DFT results

We ran harmonic transition-state theory on optB88-vdW//rev-vdW-DF2 on the reaction Al(CH3)2Cl* → Al(CH3)Cl* + CH3* on Al-terminated θ-CuAl2(001) precovered with 2.2 Me-amd per nm² (1.83 nm² cell, Me-amd: N,N'-dimethylacetamidinate) (remark: the same calculation in rev-vdW-DF2 missed its lab check on clean surfaces' barriers; the layer rearranges into a lower form than its reference; the layer has a lower arrangement that the search missed; the barrier may be too high, as the path starts above the reactants' lowest state; counts from the reactant's rearranged layer; the top may be too high, as its layer is in a higher form than the reactant's; may be too fast, as any rise to the separated fragments isn't counted) and found that its log10 of the forward rate constant in s⁻¹ (200 °C) is 0.5, its log10 of the forward rate constant in s⁻¹ (300 °C) is 2.6 and its log10 of the forward rate constant in s⁻¹ (400 °C) is 4.1.